Simulation summary

## 3C-carborundum
DFT-r2SCAN results
relative energy vs. the wurtzite polymorph: -4.06 meV atom⁻¹